Simulation summary

formula, symmetry, system, functional, remark, result
α-quartz SiO2, P3221, "Cd dopant on a Si site, lowest-energy configuration for each charge state", DD-r2SCAN, a doubtful state; depends on the cell's size; not checked against measurements, pressure coefficient of the (0/-1) charge transition level with respect to the valence band edge 175 meV/GPa; rate of change with pressure of EC − ET for the (0/-1) level -46 meV/GPa
rhombohedral LaAlO3, R-3c, "lanthanum–oxygen divacancy, lowest-energy configuration for each charge state", DD-r2SCAN, "rough, as the host's stress is far from linear; depends on the cell's size; not checked against measurements", pressure coefficient of the (+1/0) charge transition level with respect to the valence band edge -17 meV/GPa; rate of change with pressure of EC − ET for the (+1/0) level 8 meV/GPa